First-principles data

Sc<sub>2</sub>O<sub>2</sub>Se (P-3m1, trigonal) by AFQMC on cohesion (with the RPA's size correction) => cohesive energy by AFQMC 6.40 eV per atom, share of the cohesive energy that comes from correlation 32 %